DFT results

Q: What does r²SCAN give for ordered CdS0.2Se0.2Te0.6 [R3m] (R3m order with 21% unlike pairs)?
A: The total energy with respect to the R3m configuration with 14% unlike-atom pairs is 0.624 meV/atom.

Q: What does PBEsol+D3(BJ) give for C10H8BI2N2 [P-1] (remark: doubtful: it includes the strain energy of another functional's geometry)?
A: The ΔE_f is -0.12 eV per atom.